Relaxed structures from a DFT study of a free-standing (100) film of 8 cation layers cut from tetragonal (P42/nmc) HfO2; indexed on a 3.6 × 3.6 × 5.2 Å cell, at +3% biaxial strain, bare

They can include metastable forms, forms that only their symmetry keeps from distorting, and reference structures, such as a clean host or a free molecule. Many lattices were held, and may come from another functional. Learned potentials proposed many of the starting structures, and made any amorphous part.

A film (16 Hf and 32 O atoms), relaxed in r2SCAN+rVV10:
48
Lattice="5.3118 0 0 0 7.3445 0 0 0 27.6" pbc="T T F"
O 2.553 5.14 7.02
O 1.323 1.518 7.628
O 3.896 2.08 7.698
O 0.1 5.931 7.722
Hf 2.393 3.372 7.834
Hf 1.816 6.87 7.826
O 0.763 3.638 9.129
Hf 5.15 1.826 9.158
O 3.221 6.829 9.309
O 3.409 3.945 9.517
Hf 4.89 5.471 9.555
O 0.714 7.3 9.676
O 3.92 1.735 10.882
O 1.315 1.919 11.129
O 1.232 5.243 11.116
Hf 2.333 7.289 11.182
Hf 2.466 3.567 11.311
O 3.856 5.639 11.498
O 0.667 7.247 12.566
Hf 5.038 1.693 12.675
O 3.24 0.473 12.936
O 3.742 3.499 12.948
Hf 0.019 5.348 12.907
O 1.048 3.537 13.094
O 1.596 5.655 14.509
O 4.717 1.374 14.667
Hf 2.626 3.844 14.696
O 4.214 5.692 14.654
Hf 2.918 0.155 14.928
O 1.978 1.945 15.038
O 4.1 3.552 16.104
Hf 0.177 5.625 16.291
Hf 0.312 1.903 16.421
O 1.413 3.949 16.487
O 1.329 7.272 16.474
O 4.037 0.11 16.719
O 1.931 1.891 17.927
Hf 3.066 3.72 18.048
O 4.55 5.244 18.086
O 4.735 2.36 18.293
Hf 2.809 0.021 18.445
O 1.885 5.554 18.474
Hf 0.829 2.319 19.776
Hf 0.255 5.818 19.768
O 2.544 3.26 19.881
O 4.066 7.112 19.904
O 1.326 0.328 19.977
O 0.091 4.049 20.58

A film (16 Hf and 32 O atoms), relaxed in r2SCAN+rVV10:
48
Lattice="5.3118 0 0 0 7.3445 0 0 0 27.4" pbc="T T F"
O 3.014 1.893 6.976
O 0.598 4.879 7.2
Hf 2.141 0.274 7.717
O 0.712 1.924 7.728
Hf 2.001 3.555 7.746
O 3.102 5.699 7.715
Hf 4.802 5.35 8.783
O 0.514 7.146 8.962
O 3.494 3.5 9.249
O 3.228 0.56 9.326
Hf 4.991 1.795 9.442
O 0.803 3.712 9.514
O 4.196 5.819 10.803
O 1.272 1.608 10.937
Hf 2.343 3.558 11.114
O 1.601 5.521 11.175
Hf 2.609 7.242 11.22
O 3.934 1.923 11.343
O 0.776 3.577 12.546
Hf 5.187 5.433 12.548
O 3.418 4.107 12.749
Hf 0.053 1.685 12.809
O 1.104 7.249 12.904
O 3.819 7.263 12.906
O 1.755 1.852 14.462
O 4.443 2.202 14.511
Hf 2.645 0.03 14.57
O 4.569 5.312 14.583
Hf 2.951 3.721 14.76
O 1.914 5.516 14.757
O 3.963 0.276 16.067
O 1.268 3.613 16.124
Hf 0.351 5.38 16.222
Hf 0.194 1.877 16.305
O 1.311 7.326 16.403
O 4.035 3.699 16.583
Hf 2.94 0.001 17.878
O 1.812 1.918 17.901
O 4.655 6.054 18.008
O 4.452 1.644 18.212
O 2.004 5.311 18.157
Hf 3.137 3.544 18.544
O 1.93 0.049 19.62
Hf 0.46 5.777 19.613
Hf 0.659 1.707 19.657
O 4.794 3.898 19.661
O 1.998 3.143 20.145
O 4.956 0.026 20.424

A film (16 Hf and 32 O atoms), relaxed in r2SCAN+rVV10:
48
Lattice="5.3118 0 0 0 7.3445 0 0 0 27.4" pbc="T T F"
O 2.906 5.54 7.003
O 0.467 2.579 7.2
O 2.972 1.733 7.734
O 0.599 5.497 7.747
Hf 2.026 7.154 7.745
Hf 1.889 3.872 7.759
Hf 4.687 2.087 8.785
O 0.363 0.286 8.93
O 3.394 3.933 9.261
Hf 4.866 5.629 9.444
O 3.103 6.862 9.361
O 0.713 3.709 9.53
O 4.058 1.633 10.805
O 1.126 5.864 10.931
Hf 2.246 3.82 11.128
O 1.465 1.86 11.184
Hf 2.545 0.18 11.271
O 3.787 5.483 11.389
O 0.627 3.851 12.46
Hf 5.096 1.983 12.563
O 3.274 3.222 12.792
Hf 5.311 5.758 12.779
O 3.834 0.183 12.928
O 1.138 0.134 12.991
O 1.57 5.384 14.403
O 4.186 5.33 14.472
O 4.745 2.292 14.603
Hf 2.707 7.104 14.619
Hf 2.928 3.529 14.832
O 2.078 1.664 14.938
O 4.232 0.033 16.009
Hf 0.165 5.335 16.126
O 1.249 3.658 16.21
Hf 0.458 1.702 16.271
O 1.58 6.996 16.467
O 3.971 3.87 16.592
O 1.992 1.807 17.867
O 4.914 5.994 18.036
Hf 3.152 7.229 17.951
O 4.624 1.577 18.139
O 2.345 5.225 18.465
Hf 3.333 3.426 18.613
O 2.108 0.014 19.648
Hf 0.819 1.64 19.64
O 5.049 3.779 19.663
Hf 0.681 5.703 19.651
O 2.243 2.932 20.198
O 5.115 7.316 20.397
